First-principles data

formula  system  theory  remark  initial-state O 1s binding-energy shift (relative to its element's mean in the defect-free film) [eV]  initial-state O 1s binding-energy shift (relative to the same atom without the defect) [eV]
InGaZnO4 with an amorphous structure  O atom (bonded to 2 In and 1 Ga; 3.69 Å from the defect) at an O vacancy holding one H (charge +1; as H on metal; the missing O was bonded to 3 In and 1 Ga; nearest metals In at 1.9 Å, In at 2.1 Å, Ga at 2.4 Å, In at 2.4 Å and Ga at 3.3 Å)  DFT-r2SCAN  not checked against measurements; a learned potential made the glass; includes a lasting rearrangement of the glass; without the cell's charged background, about 0.2 eV higher per unit of positive charge; with the core hole its sign may differ  -0.62  0.03